First-principles data

VCuZnAl (P4mm)
functional: r2SCAN
V_zz at the V nucleus: 0.36 ×10²¹ V/m²
EFG asymmetry parameter η at the V site: 0.00
magnitude of C_Q(V): 0.449 MHz
highest V NQR frequency: 0.096 MHz
V_zz at the Cu nucleus: 1.69 ×10²¹ V/m²
EFG asymmetry parameter η at the Cu site: 0.00

TlVI₄ (P1̄)
functional: r2SCAN+U+rVV10
electron effective mass at 18° from the c axis: 0.46 m_e
effective electron mass at 22° to the a direction: 5.6 m_e
electron effective mass at 13° from the normal to the ac plane: 23 m_e

Sr₈Ag₂Au (C2/m)
functional: r2SCAN
ρ × λ (worst axis): 41.6 ×10⁻¹⁶ Ω m²

Sr₂TaMoO₆ (I4/m)
functional: r2SCAN+U
max. atomic-sphere spin moment m_s: 1.66 Bohr magnetons

Hf₃SiN (Cmcm)
functional: r2SCAN
V_zz at the Si nucleus: -0.50 ×10²¹ V/m²
EFG asymmetry parameter η at the Si site: 0.71
V_zz at the N nucleus: -1.59 ×10²¹ V/m²
EFG asymmetry parameter η at the N site: 0.85
magnitude of C_Q(N): 0.787 MHz
highest N NQR frequency: 0.758 MHz

Nb2RhGa3 (P63/mmc)
functional: r2SCAN
shortest Rh–Ga bond length: 2.51 Å
shortest Nb–Nb distance: 2.82 Å

Y4Ru3Pd (P4/mmm), 99Ru Mössbauer spectrum
functional: r2SCAN
average isomer shift relative to Ru metal: -0.19 mm/s

Gd₂V₂O₇ (Fd3̄m)
functional: r2SCAN+U
Gd 5d electron count per atom (filled states): 1.1
VBM-referenced center of mass of the occupied Gd 5d partial DOS: -4.22 eV
Gd 4f electron count per atom (filled states): 7.1
VBM-referenced center of mass of the occupied Gd 4f partial DOS: -3.49 eV
V 3d electron count per atom (filled states): 2.9
VBM-referenced center of mass of the occupied V 3d partial DOS: -3.43 eV

Ca₂FeAuN (P4/mmm)
functional: r2SCAN
shortest Fe–N bond length: 1.83 Å
shortest Ca–N bond length: 2.51 Å
shortest Ca–Au bond length: 3.11 Å

LiBa2Cu3O6 (Fmmm)
functional: r2SCAN
max. atomic-sphere spin moment m_s: 0.59 Bohr magnetons
energy change from the most favourable altermagnetic order to the most favourable competing order: -17 meV per magnetic atom

Zr₂MoAl₃ (R3̄m)
functional: r2SCAN
V_zz at the Zr nucleus: 6.37 ×10²¹ V/m²
EFG asymmetry parameter η at the Zr site: 0.00
magnitude of C_Q(Zr): 27.1 MHz
highest Zr NQR frequency: 8.13 MHz
V_zz at the Mo nucleus: 6.08 ×10²¹ V/m²
EFG asymmetry parameter η at the Mo site: 0.00

Hf₂Bi (C2/m)
functional: r2SCAN
Hf 5d electron count per atom (filled states): 3.1
occupied Hf 5d band center relative to the Fermi level: -2.00 eV
Bi 6s electron count per atom (filled states): 1.6
occupied Bi 6s band center relative to the Fermi level: -11.87 eV
Bi 6p electron count per atom (filled states): 3.5
occupied Bi 6p band center relative to the Fermi level: -3.63 eV

Ba₂PN₃ (Cmcm)
functional: r2SCAN
V_zz at the Ba nucleus: 12.8 ×10²¹ V/m²
EFG asymmetry parameter η at the Ba site: 0.91
magnitude of C_Q(Ba): 73.2 MHz
highest Ba NQR frequency: 41.3 MHz
V_zz at the P nucleus: -7.54 ×10²¹ V/m²
EFG asymmetry parameter η at the P site: 0.37

ScRuPdSn (F-43m)
functional: r2SCAN
N(E_F): 0.74 per eV per atom

C₁₈H₂₀CuN₆O₁₄ (P1̄)
functional: r2SCAN+rVV10
magnetic polarization J: 0.022 T

Zr₂Pd₉Sb (P4/mmm)
functional: r2SCAN
V_zz at the Zr nucleus: -0.41 ×10²¹ V/m²
EFG asymmetry parameter η at the Zr site: 0.00
magnitude of C_Q(Zr): 1.74 MHz
highest Zr NQR frequency: 0.523 MHz
V_zz at the Sb nucleus: 5.04 ×10²¹ V/m²
EFG asymmetry parameter η at the Sb site: 0.00

Y5PdSe4 (C2/m)
functional: r2SCAN
dip position in the reflection spectrum: 400 nm
reflectance at the dip minimum: 17 %

Y₂ZrIr₃ (P6₃/mmc)
functional: r2SCAN
avg. Bader charge (Y): 1.64 e
avg. Bader charge (Zr): 1.42 e
avg. Bader charge (Ir): -1.57 e

Nb₃ZnC₂ (P6₃/mmc)
functional: r2SCAN
Nb 4d PDOS at E_F (states/eV/Nb atom): 0.62
Zn 3d PDOS at E_F (states/eV/Zn atom): 0.024
C 2p PDOS at E_F (states/eV/C atom): 0.095

WCo₃ (P6̄m2)
functional: r2SCAN
d ln M/d ln V: 0.90
incompressibility K: 223 GPa

Gd(SeO₃)Cl (Pnma)
functional: HSE06
calculated smallest direct gap: 6.10 eV

BaCu2SnS4 (P3121)
functional: r2SCAN shifted to the HSE06 gap
calculated excess of the optical onset over the energy gap: 0.03 eV
direct absorption edge (α = 10 μm⁻¹): 2.51 eV
direct contribution to the absorption coefficient at 589 nm: 5.8 per μm
ideal PCE at 0.5 μm absorber thickness (direct transitions only): 28.7 %

OsSbSe (P2₁/c), Os-189 Mossbauer data
functional: r2SCAN
Os isomer shift relative to a ¹⁸⁹Ir source: 0.89 mm/s

Cu₂MnCr₃S₈ (Pmna)
functional: r2SCAN
mean Bader basin volume V_Bader of Cu: 13.4 Å³
mean Bader basin volume V_Bader of Mn: 9.3 Å³
mean Bader basin volume V_Bader of Cr: 9.5 Å³
mean Bader basin volume V_Bader of S: 21.7 Å³